Calculated properties

r2SCAN predicts that Ag₃Al intermetallic (Imm2) has a worst-axis resistivity scaling figure of merit ρ0 × λ of 12.7 ×10⁻¹⁶ Ω m².